Calculated properties

With Boltzmann equation in r²SCAN, with Ir's mass set to 114.8, we obtain for GaIrTeO6 (P4_2nm) (temperature: 300, mass of: Ir, mass: 114.8) a mean fractional linewidth ⟨Γ/ω⟩ at T = 300 K from the phonon BTE (r2SCAN, one element assigned a different mass) of 0.91 %, a wave-like tunneling fraction of the lattice thermal conductivity at 300 K from the Boltzmann transport equation in r2SCAN with the mass of one element altered of 1.75 %, a four-phonon contribution to the total scattering rate of heat-carrying phonons at 300 K with one element's mass modified (BTE, r2SCAN) of 7.6 % and a phonon mean free path at 50% cumulative lattice thermal conductivity at 300 K (BTE, r2SCAN, one element's mass changed) of 61.6 nm.
Calculations on SrCaCo2N2 (P4/mmm) (temperature: 300, mass of: Ca, mass: 87.6) with Boltzmann equation in r²SCAN, with Ca's mass set to 87.6 yield a mean fractional linewidth ⟨Γ/ω⟩ at T = 300 K from the phonon BTE (r2SCAN, one element assigned a different mass) of 1.26 %, a wave-like tunneling fraction of the lattice thermal conductivity at 300 K from the Boltzmann transport equation in r2SCAN with the mass of one element altered of 0.85 %, a four-phonon contribution to the total scattering rate of heat-carrying phonons at 300 K with one element's mass modified (BTE, r2SCAN) of 15.8 % and a phonon mean free path at 50% cumulative lattice thermal conductivity at 300 K (BTE, r2SCAN, one element's mass changed) of 31.9 nm.
With Boltzmann equation in r²SCAN, with Al's mass set to 69.7, we obtain for Ra3AlN3 (P6_3/m) (temperature: 300, mass of: Al, mass: 69.7) a mean fractional linewidth ⟨Γ/ω⟩ at T = 300 K from the phonon BTE (r2SCAN, one element assigned a different mass) of 3.70 %, a wave-like tunneling fraction of the lattice thermal conductivity at 300 K from the Boltzmann transport equation in r2SCAN with the mass of one element altered of 6.17 %, a four-phonon contribution to the total scattering rate of heat-carrying phonons at 300 K with one element's mass modified (BTE, r2SCAN) of 7.0 % and a phonon mean free path at 50% cumulative lattice thermal conductivity at 300 K (BTE, r2SCAN, one element's mass changed) of 32.3 nm.